Within DFT (PBEsol), Pb substituting for Ta (next to 13 Mn and 3 Ta) in TaMn3 (space group P3m1) (1 in 9) (remark: not the ground state; doubtful) is found to have a cell parameter a of 4.698 Å, a lattice constant c of 7.772 Å, a ⟨d⟩ from the doped site to its 16 NNs of 2.832 Å and an atomic volume change ΔΩ/Ω0 of 0.667 %.
TaRh (space group P4/mmm) was studied in PET-OMAD-S (machine-learned potential), where its second-order elastic constant C44 equals 95.73 GPa, its ν_VRH equals 0.345, its polycrystalline longitudinal elastic wave velocity vl equals 4.728 km s⁻¹, its vt (polycrystal) equals 2.299 km s⁻¹ and its Debye temperature derived from elastic moduli equals 309.3 K.